| crystal | symmetry | system | method | remark | atomic volume [Å³ per atom] |
|---|---|---|---|---|---|
| orthorhombic In₃B₂SbAs₄ | No. 44 | - | DFT (PBEsol) | - | 22.7 |
| rhombohedral InAlO₃ (indium aluminum oxide) | No. 161 | - | DFT (PBEsol) | - | 10.2 |
| cubic Cs₂NaZnF₆ (cesium sodium zinc fluoride) | No. 225 | -1% (111) biaxial strain | DFT (PBEsol) | - | 16.2 |
| tetragonal ZrSeS | No. 115 | -0.5% uniaxial deformation along [100] | GFN1-xTB (tight binding) | - | 25.4 |
| tetragonal WMo₂Ni₂ intermetallic | No. 107 | -1.6% uniaxial deformation along [001] | EAM (force field) | doubtful: it relaxed to a cell whose proportions differ from the given one's by over 8% | 14.1 |
| tetragonal Ag₂ZnSnS₄ (silver zinc tin sulfide) | No. 121 | - | PET-OMat-S (machine-learned potential) | - | 23.5 |
| rhombohedral NbRuNiSi₃ (niobium ruthenium nickel silicide) | No. 160 | - | DFT (PBEsol) | - | 14.9 |
| rhombohedral Rb₄PtAs₂ (rubidium platinum arsenide) | No. 166 | 1.5 GPa | DFT (PBEsol) | - | 35.9 |